Simulation summary

Task: estimate the r²SCAN result for Ca diffusion via vacancies in orthorhombic zirconium disilicide (space group Cmcm) (replacing Si, paired with a vacancy on the Si sublattice, axis lengths c < a < b).
Answer: Bader charge of Ca in the lowest-energy configuration 1.18 e, magnetic moment of Ca in the lowest-energy state 0 μB, ground-state relaxation volume 7.9 Å^3, d_min(Ca-Zr) in the lowest-energy configuration 2.81 Å and d_min(Ca-Si) in the lowest-energy configuration 2.93 Å

Q: What does r²SCAN give for Ca migration by the vacancy mechanism in RuSi (space group Pm-3m) (on Ru's site, paired with a vacancy of Ru)?
A: The Bader charge of Ca in the lowest-energy configuration is 1.11 e, the magnetic moment of Ca in the lowest-energy state is 0 μB, the ground-state relaxation volume is 7.0 Å^3, the d_min(Ca-Si) in the lowest-energy configuration is 2.67 Å and the d_min(Ca-Ru) in the lowest-energy configuration is 2.90 Å.